{"compound": "Rh2ZnSn", "space_group": "P4/mmm", "method": "r2SCAN", "interband contribution to ε2 at 3 eV": 12, "interband contribution to ε2 at 5 eV": 5.6}
{"compound": "dittmarite-type NH4CoPO4·H2O", "method": "r²SCAN+U+rVV10", "electron m* (∥ a) [mₑ]": 11}
{"compound": "V8Ga", "space_group": "Fmmm", "method": "r2SCAN", "density of states at the Fermi energy [per eV per atom]": 1.01}
{"compound": "Ca3HfSi2O9", "space_group": "P21/c", "method": "r2SCAN", "effective electron mass at 8° to the [101] direction [mₑ]": 0.61, "electron effective mass along b [mₑ]": 0.71, "electron mass 27° off the a-axis [mₑ]": 0.74}
{"compound": "Cu2V3W(PO4)6", "space_group": "P1", "method": "r²SCAN+U", "magnetic moment per atom [μB per atom]": 0.14}
{"compound": "Y2Ru3Ir", "space_group": "R-3m", "method": "r2SCAN", "Drude plasma energy ħΩ_p [eV]": 3.19, "root-mean-square Fermi velocity [×10⁵ m/s]": 2.99, "ρ0λ product [×10⁻¹⁶ Ω m²]": 17.6, "smallest principal plasma frequency [eV]": 2.65, "largest principal plasma frequency [eV]": 3.42, "resistivity scaling figure of merit ρλ for the best axis [×10⁻¹⁶ Ω m²]": 15.4}
{"compound": "Cu2CdGeTe3Se", "space_group": "Cm", "method": "r²SCAN+rVV10", "energy offset between the first and second valence bands [eV]": 0.03}
{"compound": "Li4Zn2F9", "space_group": "P-3c1", "method": "r2SCAN", "average Bader charge of Li [e]": 0.92, "average Bader charge of Zn [e]": 1.61, "average Bader charge of F [e]": -0.77}
{"compound": "Ca3Zr2TaN6", "space_group": "C2/m", "method": "r2SCAN", "L*": 51, "color coordinate a*": -2, "CIELAB b* (+ yellow, − blue)": -16, "chroma in the CIE L*a*b* colour space": 16}
{"compound": "TiCuSn2", "space_group": "P4/nmm", "method": "r2SCAN", "elastic stiffness C11 [GPa]": 153, "elastic stiffness C12 [GPa]": 81.4, "elastic stiffness C13 [GPa]": 71.5, "elastic stiffness C33 [GPa]": 140, "elastic stiffness C44 [GPa]": 34.0, "elastic stiffness C66 [GPa]": 57.0}
{"compound": "BaSr4Ag", "space_group": "P21/m", "method": "r2SCAN", "average Bader charge of Ba [e]": 0.59, "average Bader charge of Sr [e]": 0.44, "average Bader charge of Ag [e]": -2.34}
{"compound": "CsC2O2", "space_group": "C2/m", "method": "r2SCAN", "average Bader charge of Cs [e]": 0.91, "average Bader charge of C [e]": 0.84, "average Bader charge of O [e]": -1.30}